DFT results

Formula  Space group  System  Method  Remark  Result
Si4C3Ge  P3m1  at 1.5 GPa  LDA  -  density of states within about 0.2 eV of the Fermi energy 0.222 states/eV per atom
CuGaO2  No. 160  -  SevenNet-0 (machine-learned potential)  -  formation energy -1.09 eV per atom
Cd3BeS3Se  No. 160  -  PBEsol  doubtful  harmonic average of the effective mass of holes over crystal directions 0.882 m₀
BaSrZr2O6  Amm2  +1.5% uniaxial strain along [010], other dimensions held  rigid-ion Morse (force field)  doubtful  strain-induced change in total energy 3.084 meV atom⁻¹; stress along the uniaxial loading direction (positive for tension) 4.441 GPa